DFT results

amorphous indium zinc oxide with an atomic In:Zn ratio of 1:2, Zn atom (bonded to 4 O at 1.94 to 2.05 Å), defect-free, quenched sample 1 by LAK on r²SCAN geometries (remark: such values missed their lab check; a learned potential made the glass) => zinc-67 quadrupolar coupling C_Q 20.2 MHz
gas-phase dissociation SiH3(NEt2) → SiH2(NEt2) + H by CCSD(T)//ωB97X-D3(BJ) (remark: not checked against measurements) => bond cleavage energy at 0 K 3.78 eV